SrZrN₂ (I4̄2d) by GLLB-SC => calculated electronic band gap 4.30 eV
PbBrCl (Cmmm), on the lattice of CaBrCl by HSE06@PBE => calculated electronic band gap 2.86 eV
C₁₄H₈Se₂ (P2₁/c), ε_biax = +2% in the (100) plane, all other strains zero by r2SCAN+D3(BJ) => ⟨dNN⟩ 1.226 Å, smallest first-neighbour distance of selenium 1.881 Å, distance from Se to its farthest first-shell neighbor 1.887 Å
CoNi₄Al₅ (P3m1), ε_biax = -3.6% in the (0001) plane, all other strains zero by HSE => magnetic moment per atom 0.23 μ_B/atom
TaMoRu₃Co₃ (P4̄m2), sheared by +1.5% between the [100] and [001] axes by r²SCAN => DOS within ~0.2 eV of EF 0.845 states/eV per atom, energy relative to the unstrained structure 1.759 meV per atom, tangential stress 2.867 GPa
TaMnNiRh (I4̄m2), uniaxial [001] strain of +1.5% by GGA-PBEsol => avg. transverse strain εT -0.548 %
Cs₄ZnCdSb₂H₂ (Pm), uniaxial [001] strain of +0.5% by r²SCAN (remark: doubtful) => electron effective mass m* 0.42 m₀
NbWMoSe₆ (P3m1), cell parameters taken from NbWMoS₆ by r2SCAN+rVV10 => K0 105 GPa
GeAs₂ (germanium diarsenide) (Pbam) by SevenNet-0+D3(BJ) (machine-learned potential) => volume 23.2 A^3/atom
Sr2MgTe3 (P-3m1), P-3m1 order with 17% unlike pairs by GGA-PBEsol => energy relative to the P3̄m1 ordering with 33% unlike pairs 3.837 meV per atom
CoNi3 (I4/mmm) by MS-PBEl => DOS within ~0.2 eV of EF 0.870 states/eV per atom, average electron speed at the Fermi level 2.968 10⁵ m/s, spin polarization near EF -66.84 %, highest spin moment of any atom 1.789 μ_B; vs lab value: CoNi3 (Fm-3m): ordered moment = 1.9 μB (for Co, neutron diffraction)
ThTeF₂ (Pmmn) by SevenNet-l3i5 (machine-learned potential) (remark: doubtful: it relaxed to a cell whose proportions differ from the given one's by over 8%; without LO-TO splitting) => highest Γ-point phonon frequency 329 1/cm
Sc₂C (discandium carbide) (P3̄m1), pressurized to 8 GPa by GGA-PBEsol => spectral reflectance at 589 nm 37.15 %, index of refraction n for 589 nm light 2.493, optical constant k at λ = 589 nm 1.915, index of refraction n for 193 nm light 1.859, optical constant k at λ = 193 nm 1.605
Ba₂FeCuO₄ (C2/m), pressurized to 4.5 GPa by HSE => magnetic moment per atom 0.00 μ_B/atom
Li₂CuSbS₄ (Pc), +2% (001) biaxial strain by CHGNet 0.3.0 (machine-learned potential) => energy relative to the unstrained structure 1.696 meV per atom, mean in-plane stress σ∥ (positive = tensile) 0.665 GPa
In₇Pb₅ (Pmm2), +2.25% (001) biaxial strain by r²SCAN => volume 28.9 A^3/atom